DFT results

Task: estimate the HSE12 result for Si4AsN3O2 (space group P1) (P1 order with 46% unlike pairs) (remark: doubtful: it includes the strain energy of another functional's geometry).
Answer: energy measured from that of the P1 ordering with an unlike-pair fraction of 54% 0.001 meV/atom